Task: estimate the PBEsol on HSE06 geometries result for the H–Fe complex (Hᵢ–Feᵢ) in c-silicon (charge 0, spin 3/2, about Cs symmetry, nucleus: Si with 4 Si at 2.34 to 2.42 Å and 1 Fe at 2.49 Å, 2.49 Å from the atom with the most spin).
Answer: net spin on the atom (in its Voronoi cell) 0.063 electrons